DFT results

Within r²SCAN+SOC, a (110)-oriented Ga$_5$CuTi$_4$ surface (P4/m) (4.4 Å thin film) (remark: doubtful: it includes the strain energy of another functional's geometry) is found to have a surface energy of 2.10 J m-2.